Compound; Symmetry; Theory; Remark; Result; lab value
AuPd14Sb; #38; r²SCAN; -; "number of electrons in occupied 5p states per Sb atom 3.0; occupied Sb 5p band center relative to the Fermi level -5.04 eV"; -
Co2AsP; #31; r²SCAN; -; "G 99.5 GPa; elastic modulus 252 GPa; Poisson's ratio σ 0.27; ρ 7.59 g/cm3; inverse volume compressibility 179 GPa; universal anisotropy index A^U 0.12"; -
OsSmBa2O6; #225; r²SCAN; -; Curie-Weiss temperature Θ_CW (4f moments not included) -385 K; -
In7Rh2Mg3; #15; r²SCAN; -; "nearest-neighbour Rh–In distance 2.66 Å; nearest-neighbour Mg–Rh distance 2.76 Å"; -
Sn4Pd3Sr2Ge; #115; r²SCAN; -; "Sr 4d projected DOS at the Fermi level (states/eV per Sr atom) 0.34; Pd 4d projected DOS at the Fermi level (states/eV per Pd atom) 0.21; Sn 5s projected DOS at the Fermi level (states/eV per Sn atom) 0.059; Sn 5p projected DOS at the Fermi level (states/eV per Sn atom) 0.40; Ge 4s projected DOS at the Fermi level (states/eV per Ge atom) 0.094; Ge 4p projected DOS at the Fermi level (states/eV per Ge atom) 0.21"; -
Au5InTe; P4/mmm; r²SCAN; -; "lightness in the CIE L*a*b* color space 85; a* value 1; colour coordinate b* 6; C* (CIELAB color) 6"; -
Zn3CuPt4Ba2; #115; r²SCAN; -; "number of electrons in occupied 5p states per Ba atom 6.0; occupied Ba 5p band center relative to the Fermi level -13.08 eV; number of electrons in occupied 5d states per Pt atom 9.4; occupied Pt 5d band center relative to the Fermi level -2.82 eV; number of electrons in occupied 3d states per Cu atom 9.8; occupied Cu 3d band center relative to the Fermi level -2.20 eV"; -
SnMg4Ba2Ge3; #115; r²SCAN; -; electronic DOS at the Fermi energy 0.20 per eV per atom; -
Cu2Sr3O4Br2; #139; HSE; -; calculated bandgap 2.44 eV; -
Mo2BC; Cmcm; r²SCAN; metallic, and in good metals electrons carry most of the heat; "B/G 1.70; longitudinal speed of sound 8.30 km/s; transverse sound velocity 4.76 km/s; v_m 5.29 km/s; Debye temperature θ_D 723 K; κ_L,min 2.1 W/(m·K)"; Debye temperature 529 K (orthorhombic, calorimetric, counted per Mo atom only)
ε-copper(I) antimonide; #59; r²SCAN; -; "bandwidth of hyperbolic dispersion 0.00 eV; average imaginary part of the interband relative permittivity (800–2500 nm) 44"; -
Sb3SeI4Cl3; P3m1; r2SCAN+rVV10; -; "number of electrons in occupied 5s states per Sb atom 2.0; Sb 5s-band center vs. VBM (occupied states) -7.90 eV; number of electrons in occupied 5p states per Sb atom 2.3; number of electrons in occupied 4p states per Se atom 4.4; Se 4p-band center vs. VBM (occupied states) -2.24 eV; number of electrons in occupied 5p states per I atom 5.2"; -
Au3Cu4Mg2; #12; r²SCAN; -; "average QTAIM atomic volume of Mg 5.3 Å³; average QTAIM atomic volume of Cu 14.1 Å³; average QTAIM atomic volume of Au 21.9 Å³"; -
Ni2FeV3P6O24; #1; r2SCAN+U; -; "density of states effective mass for electrons 17 m_e; effective density of states in the conduction band at 300 K 1.7e+21 cm⁻³; spacing of the two lowest conduction bands in the spin channel of the CBM 0.01 eV; m_h* (DOS) 14 m_e; effective density of states in the valence band at 300 K 1.4e+21 cm⁻³; valence-band separation E_v1 − E_v2 within the VBM spin channel 0.21 eV"; -
Tc2RaP2; #139; r²SCAN; -; "Tc-projected spin moment magnitude from a calculation with spin-orbit coupling 0.31 μB; total spin magnetization with SOC 0.73 μB per formula unit"; -
IrRuYbSi2; #119; r²SCAN; -; local magnetic moment on Yb 0.32 μB; -
SnCu2Te3; #43; r2SCAN+rVV10; -; "occupied Te 5s band center relative to the Fermi level -12.06 eV; number of electrons in occupied 5p states per Te atom 4.5; occupied Te 5p band center relative to the Fermi level -3.62 eV"; -
VMgRb2F6; #225; r2SCAN+U shifted to the HSE06 gap; -; "long-wavelength index of refraction 1.50; high-frequency dielectric constant ε_∞ 2.25; 589 nm refractive index 1.51; Abbe number 96; energy at which direct absorption first reaches 1 per micrometre 7.38 eV; calculated absorption edge offset above E_g 3.04 eV"; -
Fe8Hf3Mg; #160; r²SCAN; -; "Mg-projected spin moment magnitude from a calculation with spin-orbit coupling 0.17 μB; Hf-projected spin moment magnitude from a calculation with spin-orbit coupling 0.61 μB; Fe-projected spin moment magnitude from a calculation with spin-orbit coupling 2.45 μB; total spin magnetization with SOC 15.09 μB per formula unit"; -
KLiCrO4; Pna21; r²SCAN; -; "effective mass of electrons along the crystallographic c axis 7.5 m_e; electron effective mass m_e* along the a direction 14 m_e"; -
Rh3TaZr2; #71; r²SCAN; -; "G 64.7 GPa; elastic modulus 175 GPa; Poisson's ratio σ 0.35; ρ 10.6 g/cm3; inverse volume compressibility 193 GPa; universal anisotropy index A^U 0.66"; -
TaNbP; Pnma; r²SCAN; -; "G 99.1 GPa; elastic modulus 258 GPa; Poisson's ratio σ 0.30; ρ 10.7 g/cm3; inverse volume compressibility 215 GPa; universal anisotropy index A^U 0.36"; -
GaGe2Bi; I-42d; r2SCAN+rVV10; -; ρλ figure of merit along the worst transport axis 130 ×10⁻¹⁶ Ω m²; -
In12Ga2Sn5; C2/m; r²SCAN; -; N(E_F) with SOC 0.47 per eV per atom; -